Simulation summary

conversion of adsorbed MoO$_{2}$Cl$_{2}$ and adsorbed aluminum into adsorbed MoO$_{2}$Cl and adsorbed AlCl on Mo(110)
functional: harmonic transition-state theory on rev-vdW-DF2
remark: this method missed its lab check on barriers; the barrier may be too low, as DFT didn't follow the whole path
log10(k$_{f}$/s⁻¹) at 200 °C, per site at unit coverages: 4.7
log10(k$_{f}$/s⁻¹) at 300 °C, per site at unit coverages: 6.1
log10(k$_{f}$/s⁻¹) at 400 °C, per site at unit coverages: 7.1
log10 of the reverse rate constant in s⁻¹ at 300 °C, per site at unit coverages: 5.0

amorphous In-Zn-O with In:Zn = 1:1, O atom (of a hydroxyl; neighbours Zn at 2.04 Å (which has 4 O), Zn at 2.12 Å (4 O), Zn at 2.21 Å (5 O); H at 0.972 Å; 0.97 Å from the defect) at interstitial H (charge -1; as a hydroxyl; nearest metals Zn at 2.4 Å, Zn at 2.6 Å, Zn at 2.7 Å, Zn at 2.7 Å and Zn at 2.9 Å)
functional: LAK on r2SCAN geometries
remark: such values missed their lab check; a learned potential made the glass; it may ionize in a larger cell; metals trap two of the electrons, and in HSE06 such forms are almost never as stable as charge +1; includes a lasting rearrangement of the glass
¹⁷O quadrupole coupling constant (C_Q): -6.17 MHz
η$_{Q}$: 0.71

clean (110) surface of tungsten, (cyclopentadienyl)tris(dimethylamido)hafnium adsorbed on a full inhibitor layer of C6H6 (bound by C6H6 → C6H5* + ½ H2; 2.7 per nm²), less one molecule per cell,, 1.48 nm² of surface per supercell
functional: r2SCAN+rVV10
shortest distance from the molecule's C to the surface's W: 2.15 Å
precursor Hf height above the top non-hydrogen atom of the undisturbed layer: 1.8 Å
net molecular charge in the adsorbed state (Bader partitioning): -1.11 e

shorted capacitor of wurtzite Al0.67Sc0.33N (0001) on Pt(111) and under Ti-ended TiN(111), 8 cation planes thick, ordered alloy with zigzag chains of the rarer cation, fcc Pt and rock-salt TiN strained to fit the film, abrupt single-domain model
functional: spin-polarized r2SCAN+rVV10 on geometries relaxed without spin
remark: not checked against measurements; the top electrode is strained by up to 5.6%
ΔE (P$_{up}$ state minus P$_{down}$ state): 2.90 J m-2